Simulation summary

| Formula | Case | Method | Remark | net energy change of the relaxed slab plus any departed species at rest, relative to the pristine slab and the free projectile [eV] |
|---|---|---|---|---|
| surface obtained by adding 10.2 Cl atoms per nm² to pristine Si(100) with tilted dimers in p(2×2) order | one impact of a neutral 15 eV Ar atom, normal incidence (polar angle 0°), impact parameter 0.1 Å to the highest atom (Cl), 0.10 Å to Cl 1.0 Å above the top and 1.68 Å to Si at the top, slab temperature 0 K | RPBE on r2SCAN geometries | not checked against measurements; one trajectory, not a mean | 3.84 |
| α-quartz SiO2(0001) with 9.7 geminal silanols per nm² | one impact of a neutral 50 eV Ar atom, incident along the normal, aimed at a point 0.1 Å from the highest Si atom, on a line that passes 1.36 Å from O at the top and 1.42 Å from O 0.2 Å below the top, slab at 0 K | DFT (r2SCAN) | not checked against measurements; one trajectory, not a mean | 4.33 |